According to r²SCAN, orthorhombic Al<sub>2</sub>S<sub>5</sub>SrZn (space group P2<sub>1</sub>2<sub>1</sub>2<sub>1</sub>) has a heat of formation of -1.43 eV per atom.
According to r²SCAN, tetragonal Gd<sub>2</sub>IrO<sub>5</sub> (space group P4<sub>2</sub>/m) has a heat of formation of -2.62 eV per atom.
At the r²SCAN level, hexagonal manganese phosphide (space group P6<sub>3</sub>/mmc) shows a theoretical density of 5.06 g cm⁻³, an energy above the lowest-energy combination of other phases of -43 meV/atom, a crystal binding energy relative to isolated atoms of 3.86 eV per atom and a density of states at the Fermi level of 0.52 per eV per atom. When MnP (Pnma) is measured, the density is 5.776 g/cm³ (X-ray).
According to r²SCAN, orthorhombic In<sub>5</sub>Pd<sub>6</sub> (space group Immm) has a theoretical density of 10.01 g cm⁻³, an energy above the lowest-energy combination of other phases of 88 meV/atom, a crystal binding energy relative to isolated atoms of 3.82 eV per atom and a density of states at the Fermi level of 0.35 per eV per atom.
According to r²SCAN, Ca2CoFe2N3 (space group Pccn) has a heat of formation of -0.56 eV per atom.
According to r²SCAN, cubic AgNi<sub>4</sub>Zr (space group F-43m) has a theoretical density of 9.24 g cm⁻³, an energy above the lowest-energy combination of other phases of -16 meV/atom, a crystal binding energy relative to isolated atoms of 4.85 eV per atom and a density of states at the Fermi level of 0.61 per eV per atom.
According to r²SCAN, Cs2Se2O7 (space group P1) has an energy above the lowest-energy combination of other phases of 10 meV/atom.
At the HSEsol level, Li2Cd4BeSe6 (space group I-4) shows a calculated electronic band gap of 1.35 eV.
At the r²SCAN level, hexagonal CY<sub>5</sub> (space group P6<sub>3</sub>/mmc) (remark: the magnetic order is undecided) shows a magnetization M of 0.07 μ_B/atom.
According to r2SCAN+U, O1-nickel dioxide has a heat of formation of -0.69 eV per atom.
According to HSE06, monoclinic silver(II) oxide has a magnetization M of 0.00 μ_B/atom.
At the r²SCAN level, monoclinic MgO<sub>5</sub>SbSc (space group P2<sub>1</sub>/c) shows a heat of formation of -2.67 eV per atom.
At the r²SCAN level, monoclinic AgMoO<sub>5</sub>Sc (space group P2<sub>1</sub>/c) shows a theoretical density of 4.96 g cm⁻³, an energy above the lowest-energy combination of other phases of 94 meV/atom and a crystal binding energy relative to isolated atoms of 5.58 eV per atom.
According to r²SCAN, tetragonal lithium borohydride (space group P4<sub>2</sub>/m) has an atomic volume of 8.6 A^3/atom.
At the r2SCAN+rVV10 level, monoclinic LaNi<sub>2</sub>Te<sub>5</sub>Y (space group C2) shows a theoretical density of 7.00 g cm⁻³, an energy above the lowest-energy combination of other phases of 56 meV/atom, a crystal binding energy relative to isolated atoms of 4.46 eV per atom and a density of states at the Fermi level of 0.25 per eV per atom.
At the r2SCAN+rVV10 level, triclinic As<sub>4</sub>La<sub>3</sub> (space group P-1) shows a theoretical density of 5.96 g cm⁻³, an energy above the lowest-energy combination of other phases of 41 meV/atom, a crystal binding energy relative to isolated atoms of 5.11 eV per atom and a density of states at the Fermi level of 0.03 per eV per atom.